DFT results

Crystal	Functional	Energy from the start [eV]
Si: silicon with 1 As added and 2 Si removed, structure d62ad5	PBEsol	-0.74